Simulation summary

| Compound | Space group | Method | Remark | Energy of mixing from BaAg3Sn and BaAg3Pb in the I4mm structure [meV/atom] |
|---|---|---|---|---|
| PbSnAg6Ba2 | Amm2, no. 38 | HSE06 hybrid DFT | doubtful: the cell and its end members may not have kept one structure | -0.931 |